Simulation summary

With a mean-field microkinetic model on r2SCAN+rVV10//rev-vdW-DF2 (worse than guessing on published processes), we obtain for thermal ALD of ScSi on Sc/Si-terminated ScSi(010) (axes c < a < b) from Sc(Me-amd)3, then SiCl4, then H2 (doses: 10 Pa for 2 s then 100 Pa for 10 s then 100 Pa for 10 s, with 5 s purges, Me-amd: N,N'-dimethylacetamidinate) (remark: this model missed its lab check; the model has no silicide that is richer in Si; the model has no sink for the precursor's carbon, so any that stays limits growth; some by-products' volatility is assumed; saturation is unsure, as dense layers rebuild the surface; no growth of ScSi, with solid ScN favoured; that may be false, as this functional puts deposition too far uphill) a net Sc deposition per ALD cycle at 400 °C of 0.013 atoms/nm². With a mean-field microkinetic model on rev-vdW-DF2 (worse than guessing on published processes), we obtain for thermal ALD of Al3Sc on Al/Sc-terminated Al3Sc(111) from Sc(Me-amd)3, then AlH3(N(CH3)3) (doses: 10 Pa for 2 s then 100 Pa for 10 s, with 5 s purges, Me-amd: N,N'-dimethylacetamidinate) (remark: this model missed its lab check; the precursor already loosens a ligand as it lands; the model has no sink for the precursor's carbon, so any that stays limits growth; saturation is unsure, as dense layers rebuild the surface; the cycles deposit an excess of the co-reactant's metal, with solid AlN favoured; the co-reactant alone keeps depositing its own metal) a net Sc deposition per ALD cycle at 100 °C of 0.013 atoms/nm².